Simulation summary

According to HSE06 hybrid DFT, HfZr₂S₃Se₃ (P3m1, no. 156) has an electron effective mass of 0.61 mₑ.
At the r2SCAN meta-GGA level, KMgBiCl₆ (P312, no. 149) shows an electron effective mass of 1.35 mₑ.
At the r2SCAN meta-GGA level, Ag₂HfCl₂Br₄ (C2/m, no. 12) shows an electron effective mass of 0.84 mₑ.
At the r2SCAN+D3(BJ) level, CaZnO₂ (P3₁21, no. 152) shows an electron effective mass of 0.40 mₑ.
According to TASK, Cd₃PBr₂Cl (Pm, no. 6) has an electron effective mass of 0.30 mₑ.
At the r2SCAN meta-GGA level, zinc indium selenide (P4̄2m, no. 111) shows an electron effective mass of 0.15 mₑ.
At the r2SCAN+D3(BJ) level, ScGeSe₃ (R3̄, no. 148) shows an electron effective mass of 0.92 mₑ.
At the HLE17 level, CuNCO (Cmcm) shows an electron effective mass of 0.75 mₑ.